First-principles data

We ran transition-state theory on r²SCAN+rVV10 on the reaction [C4H10O2Si]H* + Ru(EtCp)2 → [C4H10O2Si]Ru(EtCp)* + EtCpH (Ru(EtCp)2 = bis(ethylcyclopentadienyl)ruthenium) at a full inhibitor layer of butyltrihydroxysilane (bound by Si(nBu)(OH)3 + H* → SiC4H11O2* + H2O; 2.8 per nm²), less one molecule per cell, on amorphous SiO2 with 4.1×10¹⁴ OH/cm² (lateral cell area 1.45 nm², under 10 Pa of gas) (remark: not checked against measurements; one patch of a glass that a learned potential made; the separated products may be too high; the slab has a lower form; with estimated vibrations) and found that its log10(A_des / s⁻¹) for the gaseous product at 250 °C is 20.5 and its log10(k_des/s⁻¹) of the gaseous product at 250 °C is 5.3.